Calculations on the Cd12Nd (101) surface in I4/mmm, tetragonal with r2SCAN meta-GGA yield a surface energy per unit area of 0.67 J m⁻².

With r2SCAN+rVV10, we obtain for the AuCu3-type Sn3Th (100) surface a surface energy per unit area of 0.91 J m⁻².

Calculations on the Hg2AgBS4 (110) surface in Pmn21, orthorhombic with r2SCAN meta-GGA yield a surface energy per unit area of 0.19 J m⁻².

Calculations on the CdHg2Te2Se (130) surface in Imm2, orthorhombic with r2SCAN meta-GGA yield a surface energy per unit area of 0.20 J m⁻².

Calculations on the WFe2Ba3O9 (20-21) surface in P63mc, hexagonal with r2SCAN+U (remark: may be polar) yield a surface energy per unit area of 1.08 J m⁻².

Calculations on the Ag2SrGeSe4 (001) surface in I222, orthorhombic with r2SCAN meta-GGA yield a surface energy per unit area of 0.35 J m⁻².

Calculations on the Cu2RaO2 (101) surface in I41/amd, tetragonal with r2SCAN meta-GGA yield a surface energy per unit area of 0.77 J m⁻².

Calculations on the NbEuLaSrO6 (11-2) surface in P-1, triclinic with r2SCAN meta-GGA yield a surface energy per unit area of 0.89 J m⁻².